N on O's site near the interface of amorphous Al2O3 on amorphous InGa3Zn2O8, 2.5 Å into the amorphous InGa3Zn2O8 from interface 1 by HISS (remark: one site in one model; shallow levels aren't counted; includes a wider rearrangement of the stack; a more oxidized form may be more stable) → most stable defect charge state with the Fermi energy at the amorphous InGa3Zn2O8 valence-band edge 5 e, equilibrium defect charge in the n-type limit, EF = EC of amorphous InGa3Zn2O8 -1 e
V_O with added N near the a-HfO2/a-InGa3Zn2O8 interface, 2.0 Å into the amorphous HfO2 from interface 1 by HISS (remark: one site in one model; shallow levels aren't counted; the defect moves or rebonds away from this site; includes a wider rearrangement of the stack; a more oxidized form may be more stable) → most stable defect charge state with the Fermi energy at the amorphous InGa3Zn2O8 valence-band edge 5 e